At the PBE level, Ni5Zn2Al3 (P4/mmm) shows a unit-cell parameter a of 2.864 Å and a c of 14.77 Å. At the PBE level, Cd4Se3Te3Zn2 (Cm, #8) shows a unit-cell parameter a of 16.39 Å, a lattice constant b of 4.413 Å, a c of 10.59 Å and an angle between the a and c axes of the conventional cell of 105.8 degrees. According to PBEsol, Sn substituting for Ga in In2GaAlO6 (R3) (1 in 4) has a unit-cell parameter a of 5.223 Å, a c of 14.17 Å, an average of the 6 shortest interatomic distances from the doping site of 2.088 Å and a volume change per atom of 2.651 %. At the PBE+D3(BJ) level, TlGaSeTe (P-6m2) shows a unit-cell parameter a of 4.136 Å and a c of 16.30 Å. According to PBE+D3(BJ), alpha-SnO (P4/nmm) has a unit-cell parameter a of 3.845 Å, a c of 4.744 Å, a density of 6.380 g cm⁻³, an average nearest-neighbor distance of 2.245 Å and an average interlayer spacing of 4.744 Å. Experimentally, it has a = 3.77 Å (tetragonal) and a density of 6.45 g/cm³ (given as specific gravity). At the PBE level, arsenic replacing sulfur (next to 3 Cd and 1 Zn) in ordered Cd0.5Zn0.5S0.5Se0.5 (P3m1, #156) (sublattice concentration 1/8) shows a unit-cell parameter a of 4.105 Å, a c of 13.71 Å, an average of the 4 shortest interatomic distances from the doping site of 2.557 Å and a volume change per atom of 0.765 %. According to PBEsol, NW (P63mc, #186) has a unit-cell parameter a of 2.887 Å and a c of 6.399 Å. According to r2SCAN, Al5GaP6 (Cm, #8) has a unit-cell parameter a of 16.85 Å, a lattice constant b of 3.868 Å and a c of 7.735 Å.